{"compound": "single Ru adatom at a triangular-microfacet step edge (B step) on the (0001) face of Hf", "method": "RPBE", "remark": "the same calculation in r2SCAN+rVV10 missed its lab check on barriers; the adatom is metastable, as it's lower once it enters or rearranges the surface; the program warned about an electronic state", "interlayer hopping barrier E_a, upper step edge → lower terrace [eV]": 1.755, "step-descent barrier by exchange, from the upper step edge [eV]": 0.377}